Computed values

crystal; symmetry; system; theory; electronic density of states near the Fermi level (within about 0.4 eV) [states/eV per atom]
TaNb₇N₅; Amm2, No. 38; neutral Nb-site vacancy (VNb) (site 2 of 4), 26-atom cell; HSE06; 0.346